Computed values

DFT-r2SCAN run on monoclinic HfO2 (P21/c), interstitial N, net spin 0 μB at charge -1 and 1 μB at charge -2 (remark: one charge is never the lowest (negative U); one vibration describes it poorly; from an extrapolated curve; such barriers missed their lab check, and real ones can be far lower) finished: classical capture barrier from the configuration-coordinate curves (electron capture at charge -1) = 0.41 eV, Marcus capture barrier (electron capture at charge -1) = 0.29 eV